- RbNpF6 (R-3): r2SCAN+U calculated direct gap E$_g$^dir 2.04 eV, calculated band gap in the presence of spin-orbit coupling 1.83 eV
- Tl$_2$Cu$_2$TiTe$_4$ (C222): hybrid DFT (HSE06) calculated direct gap E$_g$^dir 1.42 eV, calculated band gap in the presence of spin-orbit coupling 0.90 eV, calculated smallest direct gap including spin–orbit coupling (SOC) 1.35 eV
- Sr$_2$MnO$_4$ (P2$_1$/c): hybrid DFT (HSE06) calculated direct gap E$_g$^dir 2.47 eV
- Ba6Sc2W3O18 (R-3m): hybrid DFT (HSE06) calculated direct gap E$_g$^dir 4.13 eV, calculated band gap in the presence of spin-orbit coupling 4.04 eV, calculated smallest direct gap including spin–orbit coupling (SOC) 4.04 eV
- KNaGdTaO$_5$ (P4/nmm): hybrid DFT (HSE06) calculated direct gap E$_g$^dir 4.86 eV, calculated band gap in the presence of spin-orbit coupling 4.85 eV
- Na$_5$PaS$_5$ (C2/m): DFT (r2SCAN) calculated direct gap E$_g$^dir 2.19 eV, calculated band gap in the presence of spin-orbit coupling 1.96 eV
- Ag$_4$ZnF$_6$ (P4/mnc): hybrid DFT (HSE06) calculated direct gap E$_g$^dir 2.52 eV, calculated band gap in the presence of spin-orbit coupling 2.45 eV
- YbP$_5$ (P2$_1$): hybrid DFT (HSE06) calculated direct gap E$_g$^dir 0.52 eV
- BaGa$_2$SnS$_6$ (C2/c): hybrid DFT (HSE06) calculated direct gap E$_g$^dir 1.29 eV, calculated band gap in the presence of spin-orbit coupling 1.26 eV, calculated smallest direct gap including spin–orbit coupling (SOC) 1.26 eV
- KBe$_2$ScCl$_8$ (R$\bar{3}$): hybrid DFT (HSE06) calculated direct gap E$_g$^dir 4.39 eV, calculated band gap in the presence of spin-orbit coupling 4.36 eV
- Na$_2$Cu$_2$F$_7$ (Imma): hybrid DFT (HSE06) calculated direct gap E$_g$^dir 0.87 eV
- V$_6$O$_7$F$_5$ (P1): hybrid DFT (HSE06) calculated direct gap E$_g$^dir 1.65 eV
- Sr$_2$Cu(SeO$_3$)$_2$Cl$_2$ (P2$_1$/c): hybrid DFT (HSE06) calculated direct gap E$_g$^dir 3.70 eV
- NaYPaS$_4$ (Imma): hybrid DFT (HSE06) calculated direct gap E$_g$^dir 1.75 eV
- tetragonal La2NTeF (I-4m2, #119): hybrid DFT (HSE06) calculated direct gap E$_g$^dir 2.77 eV, calculated band gap in the presence of spin-orbit coupling 2.43 eV, calculated smallest direct gap including spin–orbit coupling (SOC) 2.50 eV
- Sr$_2$Sn$_3$O$_8$ (C2/m): hybrid DFT (HSE06) calculated direct gap E$_g$^dir 4.48 eV, calculated band gap in the presence of spin-orbit coupling 4.11 eV, calculated smallest direct gap including spin–orbit coupling (SOC) 4.48 eV